r2SCAN + spin-orbit coupling run on NH4ZnBP2O8 [P-1] finished: valence-band spin splitting = 0.00 meV, spin-splitting coefficient α_VB = 0.00 eV Å, conduction-band spin splitting = 0.00 meV, spin-splitting coefficient α for conduction electrons = 0.00 eV Å
r2SCAN meta-GGA run on Y8C3NS4 [R-3m] finished: reflectance at a wavelength of 450 nm = 27 %, reflectance at a wavelength of 550 nm = 28 %, reflectance at a wavelength of 633 nm = 28 %, reflectance at a wavelength of 650 nm = 28 %
r2SCAN meta-GGA run on Rb3IrH6 [Fm-3m] finished: E_form = -0.44 eV/atom
r2SCAN+rVV10 run on EuAtBr [Pnma], Mössbauer hyperfine parameters of 151Eu finished: δ(Eu) relative to EuF3 = -14.6 mm/s, Eu Mössbauer quadrupole coupling constant e²qQ = 3.89 mm/s, Eu-site V_zz = 3.10 ×10²¹ V/m², EFG asymmetry parameter η at the Eu site = 0.64